When CaMgAsI [Pmm2] (+1% biaxial strain in the (001) plane) is calculated with PET-OMat-S+D3(BJ) (machine-learned potential), the volume per atom is 36 Å³/atom.
When CoAg₂Cu₅ [P3m1, No. 156] (-2.25% strain along [11̄00], no Poisson relaxation) is calculated with WC, the magnetization M is 0.2 μB per atom.
We ran SCAN on HfMoCN [R3m, No. 160] (remark: doubtful: it includes the strain energy of another functional's geometry) and found that its heat of formation is -0.9 eV per atom.
When ordered CdS₀.₁Se₀.₉ [Cm, No. 8] is calculated with PBEsol, the heat of formation is -0.6 eV per atom.
We ran r²SCAN on Ga2Al2SiO8 [C2/m] and found that its calculated bandgap energy is 4.4 eV.
We ran PBE on YMn2Ge2C [P4/mmm] (on the lattice of LaMn2Ge2C) and found that its calculated bandgap energy is 0.0 eV.
We ran PBEsol on Ni₃Pt [Pm3̄m, No. 221] (fixed Ni₃Fe cell) (remark: doubtful) and found that its average Fermi velocity is 2.379 10⁵ m/s.
We ran EAM (force field) on TiW [Cmmm] (remark: without LO-TO splitting) and found that its highest optical phonon frequency at Γ is 285 cm⁻¹.